r2SCAN meta-GGA predicts that MoZnZr₂ (#123) has a mean interband ε″ (800–2500 nm) of 34.
r2SCAN meta-GGA predicts that Zr2Ru5InB2 (P4/mbm) has a mean interband ε″ (800–2500 nm) of 27.
r2SCAN meta-GGA gives MgRu₃V₂ (#123) a mean interband ε″ (800–2500 nm) of 38.
r2SCAN meta-GGA gives La2NiCuCd4 (Amm2) a mean interband ε″ (800–2500 nm) of 31.
r2SCAN meta-GGA gives In₃MgSc₂ (#65) a mean interband ε″ (800–2500 nm) of 37.
r2SCAN meta-GGA gives TiTa2V2B6 (Cmmm) a mean interband ε″ (800–2500 nm) of 44.
r2SCAN meta-GGA gives Ru₄TaZr₃ (#47) a mean interband ε″ (800–2500 nm) of 32.
r2SCAN+rVV10 predicts that FeN₂Se₂ (#12) has a mean interband ε″ (800–2500 nm) of 9.5.
r2SCAN meta-GGA predicts that IrNi₆Pt (#123) has a mean interband ε″ (800–2500 nm) of 44.
r2SCAN+rVV10 predicts that La3SnN2 (Pmmn) has a mean interband ε″ (800–2500 nm) of 6.1.
r2SCAN meta-GGA predicts that HfRh₂Sc₃ (#26) has a mean interband ε″ (800–2500 nm) of 33.
r2SCAN meta-GGA predicts that Ni₄PtRh₄ (#139) has a mean interband ε″ (800–2500 nm) of 70.
r2SCAN meta-GGA gives CaPt4Ga2 (P42/mnm) a mean interband ε″ (800–2500 nm) of 21.
r2SCAN meta-GGA predicts that Al₄CaPd₈ (#139) has a mean interband ε″ (800–2500 nm) of 43.
r2SCAN meta-GGA gives Sc6P3TeS2 (C2/m) a mean interband ε″ (800–2500 nm) of 5.0.
r2SCAN+rVV10 gives Ba₂S₃Y (#12) a mean interband ε″ (800–2500 nm) of 1.7.
r2SCAN+rVV10 gives PdS₄Se₂Ta₂ (#12) a mean interband ε″ (800–2500 nm) of 4.5.
r2SCAN meta-GGA gives Ag₂BaInSn (#44) a mean interband ε″ (800–2500 nm) of 22.
r2SCAN meta-GGA predicts that C₂NiSc (#129) has a mean interband ε″ (800–2500 nm) of 15.
r2SCAN meta-GGA gives AuGeS (#29) a mean interband ε″ (800–2500 nm) of 18.
r2SCAN meta-GGA gives Ta2NbRu3 (P4/mmm) a mean interband ε″ (800–2500 nm) of 51.
r2SCAN+rVV10 gives Bi₄Mg₂Sr₃ (#12) a mean interband ε″ (800–2500 nm) of 2.3.
r2SCAN meta-GGA predicts that Au₂Co₃Ta₂ (#166) has a mean interband ε″ (800–2500 nm) of 40.
r2SCAN meta-GGA predicts that LiEu2Ge3 (Pnnm) has a mean interband ε″ (800–2500 nm) of 15.
r2SCAN meta-GGA predicts that Ba₂GeIn₃ (#25) has a mean interband ε″ (800–2500 nm) of 15.
r2SCAN meta-GGA predicts that LaCu2Sn2 (I4/mmm) has a mean interband ε″ (800–2500 nm) of 22.
r2SCAN meta-GGA gives AgCu₆ (#139) a mean interband ε″ (800–2500 nm) of 4.0.
r2SCAN+U gives Sr2ZnFeO6 (Fm-3m) a mean interband ε″ (800–2500 nm) of 3.0.
r2SCAN meta-GGA predicts that Th4P3N2 (C2/m) has a mean interband ε″ (800–2500 nm) of 5.6.
r2SCAN meta-GGA gives NbP₂Pd (#62) a mean interband ε″ (800–2500 nm) of 32.
r2SCAN+rVV10 predicts that Bi₂HfSr (#166) has a mean interband ε″ (800–2500 nm) of 17.
r2SCAN meta-GGA gives In₃La₂Rh₂ (#12) a mean interband ε″ (800–2500 nm) of 32.